Calculated properties

bare W(110), MoCl5 adsorbed on a full inhibitor layer of ethanethiol (bound by EtSH → C2H5S* + ½ H2; 6.1 per nm²), 1.48 nm² cell
functional: rev-vdW-DF2//r²SCAN+rVV10
remark: not checked against measurements; the adsorbed precursor is ionized, so this holds only at about one per cell
ΔE_ads for the molecularly adsorbed state (negative = stable): -1.39 eV

amorphous HfO2 surface bearing 6.7 OH groups per nm², HfCl4 adsorbed on a full inhibitor layer of iodoethane (bound by EtI → C2H5* + I*; 1.7 per nm²), less one molecule per cell,, 1.19 nm² of surface per supercell
functional: ωB97M-V//r²SCAN+rVV10
remark: not checked against measurements; includes a rearrangement of the surface; one patch of a glass that a learned potential made
ΔE_ads for the molecularly adsorbed state (negative = stable): -2.66 eV